Calculated properties

Formula; Space group; Method; Mean distance from S to its nearest neighbour [Å]; Mean distance from Se to its nearest neighbour [Å]
monoclinic Ba2Cu2HfSe4S; Cm; r²SCAN; 2.273; 2.427